Simulation summary

At the r2SCAN level, a (100)-oriented surface of tetragonal CeIr2Sn2 [P4/nmm, #129] (8.8 Å thick film) (remark: doubtful: it includes the strain energy of another functional's geometry) shows a surface energy per unit area of 1.03 J/m2.

According to HSE06, the (110) surface of Mg3RhAg2 [P4/mmm] (11.2 Å film) (remark: doubtful: it includes the strain energy of another functional's geometry) has a surface energy per unit area of 1.15 J/m2.

According to PET-OMat-S (machine-learned potential), the (001) surface of rock-salt SrS [Fm-3m] (12.0 Å film) has a surface energy per unit area of 0.38 J/m2.

At the PET-OMat-S (machine-learned potential) level, the (001) surface of TiAl12 [Im-3] (11.4 Å film) shows a surface energy per unit area of 1.05 J/m2.

At the HISS+SOC level, a (110)-oriented surface of cubic CaYAuSn [F-43m, #216] (10.3 Å thick film) (remark: doubtful: it includes the strain energy of another functional's geometry) shows a surface energy per unit area of 0.73 J/m2.

According to optB88-vdW, a (010)-oriented surface of orthorhombic ZnInNO [Pmc21, #26] (5.8 Å thick film) (remark: doubtful: it includes the strain energy of another functional's geometry) has a surface energy per unit area of 0.76 J/m2.

At the LDA level, a (10-10)-oriented surface of trigonal AgAl5 [P-3m1, #164] (9.9 Å thick film) (remark: doubtful: it includes the strain energy of another functional's geometry) shows a surface energy per unit area of 1.07 J/m2.

According to rSCAN, a (100)-oriented surface of orthorhombic strontium trisulfide (SrS3) [Aea2, #41] (10.1 Å thick film) (remark: doubtful: it includes the strain energy of another functional's geometry) has a surface energy per unit area of 0.33 J/m2.

According to SevenNet-l3i5 (machine-learned potential), a (11-20)-oriented surface of rhombohedral SnGeSeTe [R3m, #160] (6.3 Å thick film) has a surface energy per unit area of 0.33 J/m2.

At the PBEsol level, a (100)-oriented surface of tetragonal BaSrZr2O6 [I-42m, #121] (5.8 Å thick film) shows a surface energy per unit area of 1.02 J/m2.

At the PBEsol level, a (11-20)-oriented surface of rhombohedral MgHfAs2 [R3m, #160] (3.8 Å thick film) shows a surface energy per unit area of 0.82 J/m2.

According to HISS, the (101) surface of Ba9In4 [I4/m] (16.2 Å film) (remark: doubtful: it includes the strain energy of another functional's geometry) has a surface energy per unit area of 0.34 J/m2.

According to PET-OMat-S (machine-learned potential), a (100)-oriented surface of orthorhombic Ca2Ni2Zn [Immm, #71] (8.2 Å thick film) has a surface energy per unit area of 0.85 J/m2.

According to r2SCAN, the (010) surface of Ag2CdSiSeTe3 [Cm] (4.4 Å film) has a surface energy per unit area of 0.30 J/m2.

At the r2SCAN level, a (11-20)-oriented surface of hexagonal SrHOBr [P63mc, #186] (10.4 Å thick film) shows a surface energy per unit area of 0.44 J/m2.

According to revTPSS, a (11-20)-oriented surface of rhombohedral Ga4AlAs3Sb2 [R3m, #160] (8.3 Å thick film) (remark: doubtful: it includes the strain energy of another functional's geometry) has a surface energy per unit area of 0.49 J/m2.